crystal  space group  case  theory  remark  result
InP  F-43m  in shear on (111) along [11-2], other stresses relaxed  r2SCAN  -  shear force per unit deformed area at 21% shear strain 3.74 GPa; shear force per unit deformed area at 24.5% shear strain 4.06 GPa; shear force per unit deformed area at 28% shear strain 4.32 GPa; shear force per unit deformed area at 31.5% shear strain 4.55 GPa; shear force per unit deformed area at 35% shear strain 4.71 GPa; shear force per unit deformed area at 38.5% shear strain 4.73 GPa
Cl at the Σ7 (321)[-111] symmetric tilt grain boundary in fcc Ir  -  one solute atom per 0.83 nm²  PBEsol  only its sign in r2SCAN was checked against measurements  Rice-Wang change in work of separation per solute atom, solute at its most stable site on either fracture surface (negative if embrittling) -4.49 eV
HfO2(001) (monoclinic, hydroxylated, 7.6 bridging OH/nm²)  -  band of the antisymmetric C-H stretch of CH3 bonded to Si (6 modes per cell) at the reacting site after the step O-H* + SiMe3(NMe2) → O-SiMe3* + HNMe2, 1.1 nm² surface cell  PBEsol  the product may have lower forms  average length of the bonds undergoing the stretching vibration 1.104 Å
oxidation of the Si-Ge bond in the SiGe cluster model SiH2(OH)-GeH3 by aqueous peracetic acid  -  3 additional explicit water molecules, 1 M etchant, stepwise oxidation  ωB97M-V/C-PCM//B3LYP-D4  this method missed its lab check; the change with temperature is unreliable; ωB97M-V's barriers for Ge and SiGe are far above those from measured etch rates  log10 of the reaction rate per bond in 1/s from the Eyring equation at 80 °C with 1 M etchant -1.2
amorphous In-Ga-Zn-O (In:Ga:Zn = 1:1:4)  -  In atom (with a share of the trapped electrons; neighbours O at 2.08, 2.15, 2.24, 2.41 and 2.48 Å; nearest metal Ga at 2.58 Å; 1.77 Å from the defect) at an O vacancy holding one H (charge -1; as H on metal; the missing O was bonded to 1 In and 3 Zn; nearest metals Ga at 1.5 Å, In at 1.8 Å, Zn at 2.5 Å, Zn at 2.6 Å and Zn at 3.3 Å)  LAK ΔSCF on r2SCAN geometries  not checked against measurements; a learned potential made the glass; metals trap two of the electrons, and in HSE06 such forms are almost never as stable as charge +1; without the cell's charged background, about 0.2 eV higher per unit of positive charge  In 3d BE shift vs. mean In BE of the defect-free film -0.58 eV
gas-phase reaction In(nBu)Cl2 → InHCl2 + C4H8  -  C4H8: 1-butene  r2SCAN-D4//PBE0-D3(BJ)  not checked against measurements  one-step enthalpic barrier at 298 K 176.4 kJ/mol
gaseous NiCpF⁺  -  doublet, cation of: (cyclopentadienyl)fluoronickel  r2SCAN-D4//ωB97X-D3(BJ)  -  Eel(quartet) − Eel(doublet) 0.68 eV
an As dangling bond (backed by two Ga and one Al) near the interface of Al2O3 on As-terminated GaAs(001)  -  1.0 Å into the GaAs from interface 2, the lower As-terminated (001) face of GaAs against Al2O3, total charge 0, reaction: among the atoms of As• + HF, a step that breaks As-H and Al-F and forms As-H and Al-F  r2SCAN  one path at one site in one model; an end point may not be fully relaxed; not checked against measurements  reaction energy 1.12 eV
Mo((CH3)3CN)Cl2(ads) on Mo(110)  -  -  rev-vdW-DF2  a bond is so stretched that an adsorbate may be little more than its pieces; some starts fell apart, so it may be short-lived  adsorbate net charge from Bader charge analysis -1.52 e; ΔΦ upon adsorption (1 adsorbate per 1.12 nm²) -0.98 eV; highest harmonic vibrational frequency of the adsorbate 3000 cm^-1
non-crystalline In-Ga oxide of metal composition In:Ga = 1:2  -  O atom (bonded to 3 Ga; 2.82 Å from the defect) at an O vacancy holding one H (charge +1; as H on metal; the missing O was bonded to 1 In and 2 Ga; nearest metals Ga at 1.9 Å, Ga at 2.0 Å, In at 2.3 Å, In at 3.3 Å and Ga at 3.5 Å)  r2SCAN  not checked against measurements; a learned potential made the glass; without the cell's charged background, about 0.2 eV higher per unit of positive charge; with the core hole its sign may differ  initial-state O 1s core-level binding energy shift relative to the O average in the defect-free film 0.48 eV; defect-induced initial-state shift in the O 1s binding energy of the same atom 0.10 eV
4H-SiC (11-20) surface with the remaining sites H-covered  -  reaction BH2* → BH* + H* (decomposition of an adsorbed fragment; the group's H moves to a surface C atom that is bonded to its site) at two bonded surface atoms (Si-BH2 and bare C), 1.07 nm² supercell  transition-state theory on RPBE//r2SCAN+rVV10  r2SCAN+rVV10 missed its lab check on barriers; other bonds change too; the surface rearranged as it relaxed  log₁₀ of the first-order rate constant for crossing the barrier from the start of the path, in s⁻¹, at 1100 °C 6.6; log₁₀ of the first-order rate constant for crossing the barrier from the start of the path, in s⁻¹, at 1350 °C 7.7; log₁₀ of the first-order rate constant for crossing the barrier from the start of the path, in s⁻¹, at 1600 °C 8.4
NiAl (nickel monoaluminide)  Pm-3m, no. 221  vacancy-mediated Na diffusion, replacing nickel, paired with a vacancy on the Ni sublattice, rich limits from elemental solids or vacancy formation energy falling to zero, secondary compounds ignored  r2SCAN  this method missed its lab check; an upper bound; diffusion in real samples may be far faster  activation energy of diffusion with equilibrium vacancies, Ni-rich 3.83 eV; activation energy of diffusion with equilibrium vacancies, Al-rich 2.78 eV